First-principles data

Q: What does DFT-PBEsol give for interstitial F at the coincidence interface of C54 TiSi2(001) with Ru(0001) (one solute atom per 0.79 nm², matched at 1:3 surface cells, rotated by 29.9°, Ru strained by 2% and 1.4%, with a the shortest axis and c the longest) (remark: not checked against measurements; an idealized interface, with no sites tried inside the Ru)?
A: The segregation energy from an interstitial site in bulk TiSi2 (negative if bound) (most stable site) is -0.48 eV.

Task: estimate the HSE06 on r²SCAN+rVV10 geometries result for ML SnS (SnS structure) (at +1% biaxial strain, uniform polarization reversal at fixed lattice) (remark: not checked against measurements; not at this method's own saddle).
Answer: switching barrier 103.07 meV per 4-atom cell

Task: estimate the DFT-r2SCAN result for vacancy-mediated migration of silver in Ti5Si3 (P6_3/mcm, hexagonal) (on Ti's site, paired with a vacancy of Ti) (remark: not checked against measurements; activation energies built on it missed their lab check).
Answer: migration barrier (along [001]) 2.80 eV, upper bound on the migration barrier (in all three dimensions) 3.22 eV and top of the highest hop in which the guest moves (above the lowest guest-vacancy pair) 1.35 eV

Q: What does rev-vdW-DF2//r²SCAN+rVV10 give for the reaction HF(g) → HF(surface, split or whole) on (111) surface of cubic bixbyite In2O3, initially clean, following adsorption of 3.4 HF nm⁻² (1.78 nm² cell) (remark: not checked against measurements; a rebuilt layer, which a real surface needn't reach)?
A: The mean reaction energy (from zero up to this coverage) is -1.42 eV and the mean reaction energy (from 1.7 per nm² up to this coverage) is -1.09 eV.

Q: What does rev-vdW-DF2 give for OCFO adsorbed on Cu(111) (remark: this method missed its lab check)?
A: The formation energy (against H2O(g), CH4(g), HF(g) and H2(g)) is 1.80 eV.

Task: estimate the LAK on r²SCAN geometries result for an In atom (neighbours O at 2.12, 2.12, 2.13, 2.21 and 2.21 Å; nearest metal In at 3.15 Å; 2.12 Å from the defect) at an O vacancy (charge +1; the missing O was bonded to 2 In and 1 Ga; nearest metals In at 1.8 Å, In at 2.1 Å, Ga at 2.6 Å, Ga at 3.2 Å and Ga at 3.4 Å) in amorphous oxide of In and Ga in the atomic ratio 2:1 (remark: not checked against measurements; a learned potential made the glass; the isotropic part lacks core polarization; this form is never the stable one in HSE06).
Answer: isotropic ¹¹⁵In hyperfine coupling 340 MHz, principal ¹¹⁵In hyperfine value (smallest in size) 304 MHz, principal ¹¹⁵In hyperfine value (middle in size) 309 MHz and principal ¹¹⁵In hyperfine value (largest in size) 406 MHz

Q: What does DD-RSH-CAM give for hydrogen in an interstitial position (H_i) in alpha-TeO2 (remark: not checked against measurements)?
A: The highest stable charge is 1 e and the lowest stable charge is -1 e.

Q: What does optB88-vdW//rev-vdW-DF2 give for Co(CH3CH(CH3)NCHCNCH(CH3)CH3) adsorbed on Si-terminated CoSi2(111) (remark: the same calculation in rev-vdW-DF2 missed its lab check)?
A: The formation energy (against Co(s), CH4(g), NH3(g) and H2(g)) is 5.47 eV.

Q: What does ωB97M-V//ωB97X-D3(BJ) give for e + SBr2 → Br + SBr+ + 2e (dissociative ionization, gas phase) (remark: not checked against measurements)?
A: The thermochemical threshold energy at 0 K is 11.40 eV.

Q: What does unimolecular rate theory on ωB97M-V//PBE0-D3(BJ) give for gaseous SiCl3OCH(CH3)2 (10 Pa in 100 Pa of N2) (remark: this method missed its lab check on main-group rates)?
A: The log10 of the total one-step unimolecular decomposition rate in s⁻¹ (100 °C) is -17.3, the log10 of the total one-step unimolecular decomposition rate in s⁻¹ (200 °C) is -10.7, the log10 of the total one-step unimolecular decomposition rate in s⁻¹ (300 °C) is -6.4, the log10 of the total one-step unimolecular decomposition rate in s⁻¹ (400 °C) is -3.4 and the temperature at which the total one-step unimolecular decomposition rate reaches 0.01 s⁻¹ is 455 °C.

Q: What does HSE06-D3(BJ)//r²SCAN+rVV10 give for the reaction O-H* + Ru(C6H6)(chd) → O-Ru(C6H6)(chd·H)* (Ru(C6H6)(chd) = (benzene)(1,3-cyclohexadiene)ruthenium) on methylated amorphous SiO2 (a model of SiOCH), with 2.8 Si-CH3 and 1.4 OH per nm² (1.45 nm² cell) (remark: r2SCAN+rVV10 missed its lab check on barriers; a lower path may exist; one patch of a glass that a learned potential made; the slab may have a lower form)?
A: The activation barrier (from the adsorbed state) is 1.10 eV and the transition-state energy (relative to the separated reactants) is 0.20 eV.

Q: What does LAK ΔSCF on r²SCAN geometries give for a Zn atom (neighbours O at 1.92, 1.97 and 2.00 Å; H at 1.67 Å; nearest metal Zn at 2.97 Å; 1.67 Å from the defect) at an O vacancy holding one H (charge +1; as H on metal; the missing O was bonded to 4 Zn; nearest metals Zn at 1.7 Å, Zn at 2.1 Å, Zn at 2.8 Å, Zn at 3.2 Å and Zn at 3.6 Å) in amorphous oxide of Ga and Zn in the atomic ratio 1:5 (remark: not checked against measurements; a learned potential made the glass; includes a lasting rearrangement of the glass; without the cell's charged background, about 0.2 eV higher per unit of positive charge)?
A: The core-level Zn 2p binding-energy shift (relative to its element's mean in the defect-free film) is 0.02 eV.